DFT results

Al5W (space group P6322), interstitial O next to a vacancy of W
functional: PBEsol
remark: not checked against measurements
formation energy relative to that of O's most stable site (extreme Al-rich limit, where a native defect costs no energy): 0.75 eV
formation energy relative to that of O's most stable site (extreme W-rich limit, where a native defect costs no energy): 3.21 eV
formation energy relative to that of O's most stable site (chemical potentials midway between their two extremes): 1.98 eV

ZrSi$_2$ (space group Cmcm), oxygen displaced off-center from the silicon lattice site, Si 4c site with nearest-neighbor Si at 2.39 Å
functional: RPBE
remark: not checked against measurements
formation energy relative to that of O's most stable site (extreme Si-rich limit, where a native defect costs no energy): 1.10 eV